Computed values

According to DFT (PBE), Mn2PI in R-3m has a maximum site-projected spin moment of 3.733 Bohr magnetons.
According to DFT (PBEsol), half-Heusler TiPtGe in F-43m (+2.4% uniaxial strain along [001]) has a computed E_gap of 0.82 eV.
At the DFT (PBE) level, double perovskite Ba2ZnMoO6 shows a ΔEf of -2.37 eV/atom.
According to DFT (PBE), a sheet of HfSnS2Se2 has a cell parameter a of 3.717 Å, a b-axis lattice constant of 6.607 Å, a mean NN distance of 2.590 Å, a thickness between the outermost atoms of 3.091 Å, a distance from sulfur to the closest atom in its first coordination shell of 2.507 Å and a d_max from S to its first coordination shell of 2.804 Å.
According to DFT (PBEsol), HfCo4Al8 in I4/mmm (+4.5% biaxial strain in the (110) plane, other dimensions held) has a DOS near EF (about ±0.4 eV) of 0.665 states/eV per atom, a strain-induced change in total energy of 54.21 meV atom⁻¹ and an average in-plane stress (tensile positive) of 13.00 GPa.
According to HSEsol, an ultrathin sheet of Y2Sb4Te9 (on the lattice of Bi2Sb4Te9) has an electron affinity χ of 4.10 eV.
At the PET-OMAD-S (machine-learned potential) level, rhombohedral MgZnHf2O6 in R3 (-0.8% biaxial strain in the (0001) plane) shows a V/N of 11.3 A^3/atom.
According to SevenNet-l3i5 (machine-learned potential), KNaMgF4 in I4mm (-1.2% biaxial strain in the (001) plane) has a V/N of 14.1 A^3/atom.
According to GW (G0W0@PBE), rhombohedral Sr2OTe in R-3m has a computed minimum direct energy gap of 2.075 eV.
At the DFT (PBE) level, monoclinic LaYTi2O6 in Pm shows a DOS near EF (about ±0.2 eV) of 0.264 states/eV per atom, a spin polarization near the Fermi level of 97.92 % and a maximum site-projected spin moment of 0.689 Bohr magnetons.
According to DFT-LDA, Au2CuIn in P4/mmm (+3% biaxial strain in the (001) plane) has a computed E_gap of 0.00 eV.
At the r2SCAN meta-GGA level, Sn3Si2Ge5 in R3m shows a V/N of 25.8 A^3/atom.
According to rSCAN, Sn3SeTe2 in P-3m1 (remark: doubtful: it includes the strain energy of another functional's geometry) has a ΔEf of -0.29 eV/atom.
According to DFT (PBEsol), monoclinic Cd4S2SeTe in Cm (+3% uniaxial strain along [010]) has a d_max from Cd to its first coordination shell of 2.775 Å and an average lateral strain of -1.127 %.
At the DFT-LDA level, hexagonal HfN in P6_3/mmc (at 15 GPa) (remark: doubtful) shows a mean magnitude of the group velocity on the Fermi surface of 5.220 10⁵ m/s.
At the DFT (PBEsol) level, Si2GeSn in R3m (+2.4% uniaxial strain along [1-100], other dimensions held) shows a minimum optical phonon frequency ω_min at the Γ point (imaginary modes negative) of 59.34 cm-1.